First-principles data

At the r2SCAN+rVV10 level, 2H-vanadium disulfide shows a DOS near EF (about ±0.2 eV) of 0.155 states/eV per atom, a spin polarization near EF of -57.24 % and a maximum local spin moment of 1.013 Bohr magnetons.
According to HSE06, 1T-palladium diselenide has a DOS near EF (about ±0.2 eV) of 0.291 states/eV per atom and an average Fermi velocity of 5.045 10⁵ m/s.
According to r²SCAN, ordered Si0.3Ge0.7 (space group R3m, No. 160) (+1% biaxial strain in the (0001) plane) has an E_strained − E_unstrained of 2.629 meV per atom and an average in-plane stress (tensile positive) of 1.885 GPa.
According to RPA@r2SCAN, YNaO2 (space group C2/m, No. 12) has an enthalpy of formation of -3.10 eV atom⁻¹.
At the HSE06 level, ZnIn2SnN4 (space group I-4, No. 82) shows a computed lowest direct bandgap of 0.797 eV.
According to HSE06, SrZnInGa2 (space group Imm2, No. 44) has a cell volume per atom of 22.6 Å3/atom.
According to r²SCAN, CaIn2Ge2 (space group P-3m1, No. 164) has a cell volume per atom of 25.1 Å3/atom.
At the r²SCAN level, HgPb3S3Se (space group Pmmm) shows a cell volume per atom of 25.9 Å3/atom.
According to PET-OMat-S (machine-learned potential), WRh4 (space group I4/m) (remark: without LO-TO splitting) has an ω_max(Γ) of 206 cm-1.
According to HISS+SOC, K2GaAlO4 (space group P2/m, No. 10) has an average electron effective mass of 0.41 m₀.
At the HSE06 level, MnCoNi4 (space group Pmm2, No. 25) (at 10 GPa) (remark: doubtful: the cell isn't fully relaxed) shows a cell volume per atom of 11.1 Å3/atom.
At the DSH level, PbCl2 (lead(II) chloride) (space group P21/m, No. 11) (+1% biaxial strain in the (100) plane) shows a computed lowest direct bandgap of 5.712 eV. When unstrained PbCl2 (orthorhombic, Pnma) is measured, the band gap is 4.88 eV (298 K).